Calculated properties

crystal, space group, system, method, remark, result
SrMoNiP2, I-4m2, -, DFT (PBEsol), -, enthalpy of formation -0.81 eV/atom
orthorhombic HfTa3Si2, "Fmm2, no. 42", "(110) slab, 8.8 Å film", r2SCAN+SOC, -, DOS within ~0.2 eV of EF 0.582 states/eV per atom
rhombohedral MgAl2Se4, "R-3m, no. 166", -, r2SCAN+D3(BJ), -, me* 0.21 m0
orthorhombic Ag5Al, "Cmmm, no. 65", -, SOGGA, -, DOS within ~0.2 eV of EF 0.298 states/eV per atom
Mg4SnSb, P4/mmm, "(101) surface, 7.8 Å film", DFT (PBEsol), doubtful, workfunction 3.66 eV
trigonal Mg3IrCu2, "P-3m1, no. 164", "neutral v_Ir defect, 48-atom cell, from the pure elements", rev-vdW-DF2, doubtful: it includes the strain energy of another functional's geometry, energy of formation 0.94 eV
ZrTiCoPd, -, "(110) film, about 8 Å thick (on the ordered crystal's own axes), with Ir for the outermost Co", HSE06 hybrid DFT, -, DOS within ~0.2 eV of EF 0.568 states/eV per atom
monoclinic Cr2Rh5, "C2/c, no. 15", "(001) slab, 16.9 Å film", r2SCAN+rVV10, doubtful, workfunction 4.42 eV
orthorhombic CeIrGa3, "Fmm2, no. 42", -, rMS-RPBEl, -, volume 19.0 Å3/atom
cubic NaCu3V4O12, "Im-3, no. 204", "Cd_Cu defect, 1 in 6", r2SCAN meta-GGA, "doubtful: the cells may differ in a second way, such as a distortion that only some of them made, so their differences needn't come from the stated change", DOS within ~0.4 eV of EF 0.311 states/eV per atom
monoclinic ScSbSe2Te, "Cm, no. 8", "sheet, 3 layers", rVV10, doubtful, workfunction 4.66 eV
LiNd2O3H, Immm, -, PBEsol+SOC, -, magnetic moment 0.84 μB/atom